[MS-B86bl] Cd2OS (110) (Cmc21, orthorhombic), 7.0 Å thick (remark: doubtful: it includes the strain energy of another functional's geometry): γ_surf = 0.2 J/m^2
[EAM (force field)] PtPd5 (C2/m), (010) surface, 8.2 Å film: γ_surf = 1.8 J/m^2
[MS0] Nb5Se4 (001) (I4/m, tetragonal), 6.8 Å thick (remark: doubtful: it includes the strain energy of another functional's geometry): γ_surf = 1.3 J/m^2
[r2SCAN+rVV10] Cu2AsSe2S (010) (Cmc21, orthorhombic), 7.3 Å thick (remark: doubtful: it includes the strain energy of another functional's geometry): γ_surf = 0.2 J/m^2
[DFT (LDA)] CdZn3S2Te2 (P3m1), (11-20) surface, 6.2 Å film (remark: doubtful: it includes the strain energy of another functional's geometry): γ_surf = 0.5 J/m^2
[DFT (r2SCAN)] MoW6 (001) (Fmmm, orthorhombic), 15.6 Å thick: γ_surf = 3.5 J/m^2
[r2SCAN+SOC] AlNbHf2 (010) (Cmcm, orthorhombic), 14.8 Å thick (remark: doubtful: it includes the strain energy of another functional's geometry): γ_surf = 2.2 J/m^2
[PET-OMat-S (machine-learned potential)] vacancy-ordered double perovskite Cs2TeCl6 (111), 12.0 Å thick: γ_surf = 0.0 J/m^2
[BEEF-vdW] Ni2Pt2CoSi4 (11-20) (P3m1, trigonal), 3.9 Å thick (remark: doubtful: it includes the strain energy of another functional's geometry): γ_surf = 1.3 J/m^2
[r2SCAN-L] fluorite PaO2 (110), 3.8 Å thick (remark: doubtful: it includes the strain energy of another functional's geometry): γ_surf = 1.2 J/m^2
[HSEsol] FeNb2Ta3 (010) (Cmmm, orthorhombic), 13.5 Å thick (remark: doubtful: it includes the strain energy of another functional's geometry): γ_surf = 2.7 J/m^2
[MACE-MPA-0 (machine-learned potential)] NiBaSi (001) (Cmce, orthorhombic), 3.8 Å thick: γ_surf = 1.0 J/m^2
[hybrid DFT (HSE06)] MoBa2O4 (001) (I4/mmm, tetragonal), 13.5 Å thick (remark: doubtful: it includes the strain energy of another functional's geometry): γ_surf = 0.4 J/m^2
[optPBE-vdW] RhNi3Si2 (Pmc21), (110) surface, 9.6 Å film (remark: doubtful: it includes the strain energy of another functional's geometry): γ_surf = 2.3 J/m^2
[DFT-PBEsol] ordered Hf0.25Zr0.25Ti0.5N (110) (P4mm, tetragonal), 8.8 Å thick: γ_surf = 1.5 J/m^2
[DFT-PBEsol] InZn2Y8 (010) (C2/m, monoclinic), 7.7 Å thick: γ_surf = 1.0 J/m^2
[r2SCAN+rVV10] LiMgPdSn (F-43m), (110) surface, 6.8 Å film (remark: doubtful: it includes the strain energy of another functional's geometry): γ_surf = 1.1 J/m^2
[vdW-DF3-opt1] CoNb2Si2 (100) (C2/m, monoclinic), 8.4 Å thick (remark: doubtful: it includes the strain energy of another functional's geometry): γ_surf = 2.8 J/m^2
[SevenNet-l3i5 (machine-learned potential)] ScPd2Ga (Fm-3m), (110) surface, 20.0 Å film: γ_surf = 0.9 J/m^2
[vdW-DF3-opt2] CuScMg2 (100) (I4/mmm, tetragonal), 11.1 Å thick (remark: doubtful: it includes the strain energy of another functional's geometry): γ_surf = 1.1 J/m^2
[hybrid DFT (HSE06)] Hf4TaN4 (I4/m), (001) surface, 9.1 Å film (remark: doubtful: it includes the strain energy of another functional's geometry): γ_surf = 1.7 J/m^2
[HSEsol] Fe4Co3 (R-3m), (0001) surface, 5.7 Å film (remark: doubtful: it includes the strain energy of another functional's geometry): γ_surf = 2.7 J/m^2
[BLYP] Cd3Ni (111) (Pm-3m, cubic), 7.1 Å thick (remark: doubtful: it includes the strain energy of another functional's geometry): γ_surf = 0.3 J/m^2
[BEEF-vdW] Mo3VTa2 (101) (P4/mmm, tetragonal), 9.0 Å thick (remark: doubtful: it includes the strain energy of another functional's geometry): γ_surf = 3.1 J/m^2
[hybrid DFT (HSE06)] ordered Sr1.5Ca0.5Zn (110) (P4/mmm, tetragonal), 10.9 Å thick (remark: doubtful: it includes the strain energy of another functional's geometry): γ_surf = 0.5 J/m^2
[DFT-PBEsol] TiTl2LiCl6 (10-10) (R-3, rhombohedral), 4.0 Å thick: γ_surf = 0.1 J/m^2
[MACE-MPA-0 (machine-learned potential)] VAgSrTe3 (010) (P21/m, monoclinic), 8.4 Å thick: γ_surf = 0.4 J/m^2
[DFT (r2SCAN)] Ag2GeS2Te (100) (Imm2, orthorhombic), 4.1 Å thick: γ_surf = 0.3 J/m^2
[MS0] Ga2PdIrLa (100) (P4/nmm, tetragonal), 6.4 Å thick (remark: doubtful: it includes the strain energy of another functional's geometry): γ_surf = 1.3 J/m^2
[DFT (r2SCAN)] Ir (10-11) (R-3m, rhombohedral), 11.7 Å thick: γ_surf = 2.6 J/m^2
[DFT-PBEsol] scheelite-type CaMoO4 (I41/a), (101) surface, 4.7 Å film: γ_surf = 0.5 J/m^2
[hybrid DFT (HSE06)] Ir3Ni (I4/mmm), (100) surface, 5.6 Å film (remark: doubtful: it includes the strain energy of another functional's geometry): γ_surf = 3.1 J/m^2